DFT results

GW (G₀W₀@PBE) run on B1 HLi, +1.8% shear strain between [110] and [001] finished: computed E_g = 4.84 eV
WC run on Co2IrRuSi8 in #160 (remark: doubtful: it includes the strain energy of another functional's geometry) finished: enthalpy of formation = -0.47 eV atom⁻¹
LDA run on As2Ge2Te5 in #164, +1% uniaxial strain along [11-20] finished: V/N = 25.9 Å³/atom
r2SCAN run on Zn3Sb2 in Pn-3m, at 4.5 GPa finished: cell parameter a = 6.132 angstrom, density = 6.333 g/cc, ⟨d_NN⟩ = 2.655 angstrom, shortest center-to-vertex distance in the Sb coordination polyhedron = 2.655 angstrom, d_max from Sb to its first coordination shell = 2.655 angstrom, volume strain ε_V = -6.915 %; vs measured: Zn3Sb2 (orthorhombic) at ambient pressure: density = 6.33 g/cm³
PBEsol run on CaMnSSe in Cm, -1.6% uniaxial strain along [100] finished: computed E_g = 0.54 eV
Stillinger-Weber (force field) run on Cd5S2Se2Te in I-4m2, -1.5% uniaxial strain along [001] finished: lowest q = 0 optical phonon frequency ν_opt (minus sign if imaginary) = 53.74 1/cm
vdW-DF-C09 run on As2Cl2NbSb in #156 finished: mean density of states in a window of roughly ±0.2 eV centred on E_F = 0.682 states/eV per atom
HSE03 run on ScTaO4 in Pmn21 finished: computed E_g = 5.46 eV
HSE06@PBE run on BN in #216 finished: computed E_g = 5.86 eV; vs measured: band gap = 6.0 eV (cubic)
r2SCAN run on Nb2O10TaV in #6, +2% uniaxial strain along [010] finished: V/N = 13.6 Å³/atom
GFN1-xTB (tight binding) run on Ti in P6/mmm, +3% biaxial strain in the (10-10) plane, other dimensions held (remark: without LO-TO splitting) finished: ω_max(Γ) = 258 1/cm
PBEsol run on Mo2N3W in #12 finished: V/N = 9.9 Å³/atom
rev-vdW-DF2 run on MoSe4Sn in #10 finished: cell parameter a = 5.733 angstrom, unit-cell parameter b = 3.563 angstrom, c-axis length = 6.908 angstrom, density = 6.251 g/cc, ⟨d_NN⟩ = 2.582 angstrom, lattice parameter β (conventional cell) = 92.90 °
LDA (VWN) run on 1T-PtSe2, -1% uniaxial strain along [1-100] finished: mean density of states in a window of roughly ±0.2 eV centred on E_F = 0.251 states/eV per atom
PBEsol run on HfO4Ti in #109, +0.75% biaxial strain in the (001) plane finished: computed E_g = 2.39 eV; vs measured: HfO4Ti (orthorhombic, Pbcn): optical gap = 3.42 eV (film, annealed, indirect allowed transition, XPS Hf:Ti 0.38:0.62, optical absorption)
PET-OMAD-S (machine-learned potential) run on C6NbSi3Ta2 in #156 finished: lowest q = 0 optical phonon frequency ν_opt (minus sign if imaginary) = 52.18 1/cm